1. hexagonal YCu3Ga2 [P6_3/mmc], (10-10)-oriented surface, 7.1 Å thick layer: PBEsol density of states within about 0.2 eV of the Fermi energy 0.446 states/eV per atom
2. MgAuAg3 [Cmcm], (001) surface, 8.1 Å film: HSE06 density of states within about 0.2 eV of the Fermi energy 0.314 states/eV per atom
3. tetragonal CuAu5Sn4 [I4]: N12 density of states within about 0.2 eV of the Fermi energy 0.421 states/eV per atom
4. Pb2CGe [R3m], (11-20) surface, 6.1 Å film: LDA density of states within about 0.2 eV of the Fermi energy 0.350 states/eV per atom
5. Pt3Ag2, (0001) surface slab, about 12 Å thick, with copper in place of the outermost platinum: HSE06 density of states within about 0.2 eV of the Fermi energy 0.272 states/eV per atom
6. orthorhombic TaCuGe [Pnma], (001)-oriented surface, 3.7 Å thick layer: HSE06 density of states within about 0.2 eV of the Fermi energy 0.555 states/eV per atom
7. hexagonal ordered Ta0.5Nb0.5N [P-6m2], (11-20)-oriented surface, 5.9 Å thick layer: vdW-DF-cx density of states within about 0.2 eV of the Fermi energy 0.616 states/eV per atom
8. Tb2Mo3Si4 [P21/c], (010) surface, 3.4 Å film: r2SCAN density of states within about 0.2 eV of the Fermi energy 0.679 states/eV per atom, spin polarisation near the Fermi level -28.04 %, highest spin moment of any atom 5.971 μB
9. hexagonal Ta3NbC2N2 [P-6m2], (11-20)-oriented surface, 4.5 Å thick layer: HSE06 density of states within about 0.2 eV of the Fermi energy 0.533 states/eV per atom
10. orthorhombic Si2CGe [Fmm2]: r2SCAN density of states within about 0.2 eV of the Fermi energy 0.037 states/eV per atom
11. trigonal TiNiAl2 [P3m1], (11-20)-oriented surface, 9.8 Å thick layer: PBEsol density of states within about 0.2 eV of the Fermi energy 0.810 states/eV per atom
12. MgPd2Cu, (110) surface slab, about 11 Å thick, with gold in place of the outermost copper: r2SCAN density of states within about 0.2 eV of the Fermi energy 0.235 states/eV per atom
13. tetragonal Ti5Fe4Rh [P4/mmm]: PBEsol density of states within about 0.2 eV of the Fermi energy 0.668 states/eV per atom, Hill shear modulus 81.87 GPa, Hill-averaged Young's modulus 217.0 GPa, stiffness matrix element C11 348.8 GPa, stiffness matrix element C12 113.7 GPa, stiffness matrix element C13 152.9 GPa
14. orthorhombic Mg6Sn5Bi [Immm], (001)-oriented surface, 21.7 Å thick layer: N12 density of states within about 0.2 eV of the Fermi energy 0.482 states/eV per atom
15. MgY2Se3, (001) surface slab, approximately 9 Å thick, indexed in the unit cell of the ordered structure: PBEsol+SOC density of states within about 0.2 eV of the Fermi energy 0.538 states/eV per atom
16. FeIrCo4 [Pmmm], (110) surface, 8.2 Å film: r2SCAN (remark: not the ground state) density of states within about 0.2 eV of the Fermi energy 0.842 states/eV per atom, spin polarisation near the Fermi level -61.69 %, highest spin moment of any atom 2.993 μB
17. tetragonal MnAl4 [I4/m], (110)-oriented surface, 13.2 Å thick layer: WC density of states within about 0.2 eV of the Fermi energy 0.495 states/eV per atom, spin polarisation near the Fermi level -1.25 %, highest spin moment of any atom 2.014 μB
18. orthorhombic CaLa2Pt2PdSn3 [Amm2]: vdW-DF2 density of states within about 0.2 eV of the Fermi energy 0.426 states/eV per atom
19. monoclinic Pd3Ni2 [C2/c], (010)-oriented surface, 13.1 Å thick layer: HSE06 density of states within about 0.2 eV of the Fermi energy 0.307 states/eV per atom, spin polarisation near the Fermi level -23.37 %, highest spin moment of any atom 1.429 μB
20. hexagonal LaNi3Si2 [P6_3/mmc], (10-10)-oriented surface, 10.2 Å thick layer: r2SCAN density of states within about 0.2 eV of the Fermi energy 0.618 states/eV per atom
21. cubic MgPtPdAl [F-43m], (110)-oriented surface, 4.4 Å thick layer: r2SCAN density of states within about 0.2 eV of the Fermi energy 0.435 states/eV per atom
22. FePt2, (10-10) surface slab, slab thickness of about 13 Å: LDA density of states within about 0.2 eV of the Fermi energy 0.863 states/eV per atom, spin polarisation near the Fermi level -43.94 %, highest spin moment of any atom 3.161 μB
23. rhombohedral Ta4C2N [R-3m], (11-20)-oriented surface, 6.2 Å thick layer: BEEF-vdW density of states within about 0.2 eV of the Fermi energy 0.668 states/eV per atom
24. orthorhombic PdAg2 [Pnma], (001)-oriented surface, 18.1 Å thick layer: BEEF-vdW density of states within about 0.2 eV of the Fermi energy 0.321 states/eV per atom
25. tetragonal NbWMo3 [I4mm], (110)-oriented surface, 4.5 Å thick layer: PBEsol density of states within about 0.2 eV of the Fermi energy 1.084 states/eV per atom
26. ZrTaSi [P4/nmm], (100) surface, 7.6 Å film: HISS density of states within about 0.2 eV of the Fermi energy 0.610 states/eV per atom
27. tetragonal SrPtAuSn2 [P4/nmm], (100)-oriented surface, 9.4 Å thick layer: TASK (remark: doubtful) density of states within about 0.2 eV of the Fermi energy 0.458 states/eV per atom
28. tetragonal Hf8Sn [I4/mmm]: HSE06 density of states within about 0.2 eV of the Fermi energy 0.661 states/eV per atom
29. monoclinic MgIn2 [Cm]: r2SCAN density of states within about 0.2 eV of the Fermi energy 0.413 states/eV per atom
30. Co3Ag2Al [C2/m], (100) surface, 16.2 Å film: SOGGA (remark: doubtful: the cells may differ in a second way, such as a distortion that only some of them made, so their differences needn't come from the stated change) density of states within about 0.2 eV of the Fermi energy 0.932 states/eV per atom, spin polarisation near the Fermi level -62.58 %
31. orthorhombic LaIrIn2 [Cmcm], (010)-oriented surface, 5.1 Å thick layer: BEEF-vdW density of states within about 0.2 eV of the Fermi energy 0.957 states/eV per atom
32. hexagonal Mg3Y3AuCu2 [P-62m]: HSE12 density of states within about 0.2 eV of the Fermi energy 0.660 states/eV per atom